DFT results

the study of a defect (r2SCAN, against HSE06's band edges, with one trapped carrier's self-interaction removed) run on Ca6HfO8 in Fm-3m, La on Hf's site finished: defect's formation energy in mid-gap, under the growth that favours it = 2.08 eV